When Fe₂Pd₃Pt₃ in Fmmm is calculated with LDA, the net moment is 0.00 μB/atom.
When zircon GdVO₄ (+0.75% biaxial strain in the (100) plane) is calculated with HSE06, the net moment is 1.17 μB/atom.
When Ti₅Co in P4/mmm is calculated with PBEsol, the net moment is 0.04 μB/atom.
We ran PBEsol+SOC on PuSbTe in P4/nmm and found that its net moment is 1.52 μB/atom.
When CoPdAu₂In in P3m1 (+1% uniaxial strain along [0001]) is calculated with HISS, the net moment is 0.00 μB/atom.
We ran r2SCAN on Fe₃Pd₃Mn₂ in Pmmm (+1.6% biaxial strain in the (001) plane) (remark: not the ground state) and found that its net moment is 2.29 μB/atom.
When Sr2MnGe2OS6 in P-421m (spins alternating (100) planes) is calculated with LDA+U, the net moment is 0.00 μB/atom.
When CuV₂O₆ in Amm2 is calculated with HSE06, the net moment is 0.11 μB/atom.
When IrCo5 in P-62m is calculated with LDA, the net moment is 1.09 μB/atom.
We ran PBEsol on CeCdPO in R3̄m and found that its net moment is 0.25 μB/atom.
When Co₂PtNi₃ in P3m1 is calculated with PBEsol+SOC, the net moment is 0.94 μB/atom.
When CmPd3 in Pm-3m is calculated with PBEsol+SOC, the net moment is 0.00 μB/atom.